Q: What does r²SCAN give for the (010) face of Mo3 Nb1 W2 (Cmmm) (t_film = 14.2 Å)?
A: The density of states within about 0.2 eV of the Fermi level is 0.979 states/eV per atom.

Task: estimate the GGA-PBEsol result for Cs1 Fe1 O8 S2 (P-3) (remark: not the ground state).
Answer: shear modulus (Hill average) 19.95 GPa, Young's modulus (Hill average) 47.68 GPa, elastic constant C11 67.55 GPa and elastic constant C12 6.28 GPa

Q: What does r²SCAN give for Ni substituting for Zn (next to 4 Au and 4 Rh) in Rh3AuZn4 (Pmmm) (1 in 16)?
A: The density of states within about 0.4 eV of the Fermi level is 0.442 states/eV per atom.

Q: What does r²SCAN+D3(BJ) give for Hf2 S5 Se1 Sn1 (P3m1)?
A: The lattice constant a is 3.653 Å and the lattice constant c is 17.84 Å.

Q: What does MACE-MPA-0 (machine-learned potential) give for the (110) face of Co1 Mg1 Zr1 (Cmcm) (t_film = 12.4 Å)?
A: The surface energy is 1.53 J/m2.

Task: estimate the PBEsol+DMFT result for the point defect Zn(Ga) in Co1 Fe1 Ga1 Rh1 (F-43m) (1 out of 8).
Answer: largest lasting moment of a d shell in the paramagnet 2.779 μB and largest instantaneous moment of a d shell 2.945 μB

Task: estimate the r²SCAN result for La2AsSb (P63/mmc).
Answer: density of states within about 0.2 eV of the Fermi level 0.084 states/eV per atom

Q: What does LDA give for YTlGeBr6 (P312)?
A: The theoretical band gap is 3.19 eV.

Q: What does HSE06 give for Ge1 Pt1 Te1 (Pca2_1)?
A: The theoretical smallest direct gap is 0.841 eV.

Q: What does v2-sregTM give for the (001) surface of ZrInSn (Cmcm) (4.2 Å film)?
A: The work function is 4.12 eV.

Q: What does MACE-MPA-0 (machine-learned potential) give for D022 VAl3 (I4/mmm)?
A: The volume is 14.2 Å³/atom.

Q: What does HISS give for the (100) face of ordered Cd0.6Zn0.4S0.6Se0.4 (Imm2) (t_film = 6.0 Å) (remark: doubtful: it includes the strain energy of another functional's geometry)?
A: The surface energy is 0.45 J/m2.

Task: estimate the HSE06 result for the point defect Nb(Ti)^× in C4 Nb1 Ta2 Ti1 (P4/mmm) (32-atom supercell, referenced to the pure elements) (remark: doubtful: it includes the strain energy of another functional's geometry).
Answer: formation energy 0.84 eV

Task: estimate the r²SCAN+SOC result for the (100) face of Ca2 Sr1 Zn2 (I4/mmm) (t_film = 4.9 Å).
Answer: density of states within about 0.2 eV of the Fermi level 0.689 states/eV per atom

Q: What does optPBE-vdW give for the point defect v(La)^× (next to 14 Ga and 2 Mg) in Ga9 La3 Mg2 (C2/m) (supercell of 28 atoms)?
A: The density of states within about 0.4 eV of the Fermi level is 0.404 states/eV per atom.

Q: What does r²SCAN+rVV10 give for Ni2CuAl4 (I4/mmm)?
A: The density of states within about 0.4 eV of the Fermi level is 0.386 states/eV per atom.